Formula & Symmetry & System & Functional & ΔE_ads(N₂) at the HSE06 level [eV] \\
\hline
(110)-oriented AgCuMgSiS₄ surface & No. 82 & slab: large & the study of adsorption in HSE06 (starting from r2SCAN's structures) & -0.40 \\